DFT results

[RPBE//rev-vdW-DF2] the reaction NH3* + F* → NH2* + HF* on Rh(111) (remark: a lower minimum lies just before the saddle): activation barrier with respect to the separately adsorbed reactants = 0.64 eV